cubic perovskite barium metastannate | r2SCAN | net magnetic moment 0.00 μB per atom
tetragonal Ir-Zn-Ga compound IrZnGa2 (No. 136) | r2SCAN | net magnetic moment 0.00 μB per atom